DFT results

Au2AsSe (R-3m, No. 166)
functional: MS-B86bl
calculated band gap: 0.0 eV

Tl4MnSnF12 (R-3m, No. 166)
functional: DFT-r2SCAN
electron effective mass: 4.60 mₑ

Hf3Rh (Cmcm)
functional: DFT-r2SCAN
atomic volume: 20 Å³/atom

Ta2CrZn (P4/mmm, No. 123)
functional: DFT-HSE06
DOS near EF (about ±0.2 eV): 0.225 states/eV per atom
mean Fermi velocity ⟨vF⟩: 3.442 10⁵ m/s
isotropic shear modulus μ (Hill approximation): 90.42 GPa
Young's modulus (Voigt–Reuss–Hill average): 235.1 GPa
second-order elastic constant C11: 346.9 GPa
second-order elastic constant C12: 126.3 GPa

AgCu2GaS4 (Pmn21)
functional: PET-MAD-S 1.6 (machine-learned potential)
atomic volume: 19 Å³/atom

AuPd3 (Cmmm), at 3 GPa
functional: DFT-PBEsol
atomic volume: 15 Å³/atom

Sn4Hg2S3Te3 (Pm, No. 6), pressurized to 4 GPa
functional: PET-OMAD-S (machine-learned potential)
atomic volume: 26 Å³/atom

Ag3PSe4 (P-43m)
functional: DFT-PBEsol
DOS near EF (about ±0.2 eV): 0.197 states/eV per atom

C14H22CuN4 (P-1, No. 2), pressurized to 0.5 GPa
functional: PBEsol+SOC
calculated band gap: 0.8 eV

PdAu6Ga (I4/mmm, No. 139)
functional: DFT-r2SCAN
DOS near EF (about ±0.2 eV): 0.287 states/eV per atom

Sc5Pt4Li (P4/mmm, No. 123), -1.6% (001) biaxial strain
functional: DFT-r2SCAN
atomic volume: 18 Å³/atom

Cs2CdZnF6 (P4/mmm, No. 123), P4/mmm-type order, 33% pairs of dissimilar atoms
functional: DFT-r2SCAN
atomic volume: 17 Å³/atom